formula	theory	result
Y-doped Rh Σ5(310) grain boundary	GGA-PBE	solute segregation energy -2.34 eV per solute; segregation energy of the least favorably bound solute -2.34 eV; GB expansion 1.21 Å
Ta-doped Cu Σ5(310) grain boundary	VASP (PBEsol)	solute segregation energy -1.22 eV per solute; strengthening/embrittling energy (positive if embrittling) -1.01 eV per solute; segregation energy of the least favorably bound solute -1.22 eV; GB expansion 0.964 Å
Zr-doped Fe Σ5(210) grain boundary	our DFT code (PBE)	solute segregation energy -1.24 eV per solute; segregation energy of the least favorably bound solute -1.24 eV; GB expansion 1.19 Å
Fe Σ5(310) GB with both C and Mo	our DFT code (PBE)	solute segregation energy -0.899 eV per solute; strengthening/embrittling energy (positive if embrittling) -0.497 eV per solute; GB expansion 0.927 Å
Cu Σ5(210) with Zr	GGA-PBE	solute segregation energy -1.43 eV per solute; strengthening/embrittling energy (positive if embrittling) -0.869 eV per solute; segregation energy of the least favorably bound solute -1.43 eV; GB expansion 0.904 Å
Ru Σ7(21-30) grain boundary with B and Y solutes	our DFT code (PBE)	solute segregation energy -2.44 eV per solute; GB expansion 1.14 Å
boron-decorated Σ3(111) boundary of niobium	GGA-PBE	solute segregation energy -1.41 eV per solute; strengthening/embrittling energy (positive if embrittling) -1.11 eV per solute; segregation energy of the least favorably bound solute -1.41 eV; GB expansion 0.342 Å